Computed values

r2SCAN+rVV10 run on tungsten telluride (W2Te3) [R-3] finished: density = 9.84 g/cm³, energy above competing phases = 143 meV/atom, cohesive energy = 4.82 eV/atom, states at Fermi level = 0.25 per eV per atom
r2SCAN run on Ru3O4 [P-1] finished: magnetic moment = 0.02 μB/atom
r2SCAN+U run on Ti3SiO6 [Cmcm] finished: magnetic moment = 0.00 μB/atom
r2SCAN+U run on CuRh2O4 [Pnma] finished: formation energy = -0.94 eV/atom